[r2SCAN] hafnium zirconium silicide (HfZrSi3) in Cc: E_f = -0.56 eV per atom
[PBEsol] sodium boride (NaB) in P6_3/mmc: E_f = 0.17 eV per atom
[r2SCAN+rVV10] lead aluminum hafnium oxide (PbAl2HfO6) in P4/mmm: E_f = -2.81 eV per atom
[TPSS] Hg2TeS in Ima2 (remark: doubtful: it includes the strain energy of another functional's geometry): E_f = 0.14 eV per atom
[PBE] Hg3Cd3Se2Te4 in P3m1: E_f = -0.33 eV per atom
[rev-vdW-DF2] cadmium tin oxide (CdSnO2) in P4/nmm: E_f = -1.06 eV per atom
[TPSS] SnZrHfBa3O9 in Amm2 (remark: doubtful: it includes the strain energy of another functional's geometry): E_f = -3.05 eV per atom
[PBE] intermetallic TmDyFe4Ni6 in Pmmm: E_f = -0.24 eV per atom
[rSCAN] aluminum tantalum oxide (AlTaO4) in P-4m2 (remark: doubtful: it includes the strain energy of another functional's geometry): E_f = -3.03 eV per atom
[PBE] Ni2GeTi in Pmmn: E_f = -0.51 eV per atom
[LAK] La3Ge2N3O4 in I-4m2 (remark: doubtful: it includes the strain energy of another functional's geometry): E_f = -2.01 eV per atom
[LDA] SbTaH8 in Pmmm (remark: doubtful: it includes the strain energy of another functional's geometry): E_f = 0.14 eV per atom